First-principles data

## rhombohedral yttrium orthoaluminate in R32, at a pressure of 8 GPa
PBEsol results
a: 5.285 angstrom
cell parameter along the c axis: 13.46 angstrom
crystal density: 5.015 g/cm^3
⟨d_NN⟩: 1.978 angstrom
min. Y–1NN distance: 2.107 angstrom
longest Y–neighbour distance in the first coordination sphere: 2.359 angstrom
measured: YAlO3 (orthorhombic, Pnma): density 5.35 g/cm³ (single crystal, undoped)